Computed values

| Crystal | Case | Functional | Integrated spin magnetization in the atom's Voronoi volume [electrons] |
|---|---|---|---|
| m-hafnium(IV) oxide | niobium–magnesium defect pair (Nb_Hf–Mg_Hf), charge -2, spin 1/2, about C1 symmetry, nucleus: Hf with 7 O at 1.99 to 2.28 Å, 3.38 Å from the atom with the most spin | DD-PBE0 on HSE06 geometries | 0.009 |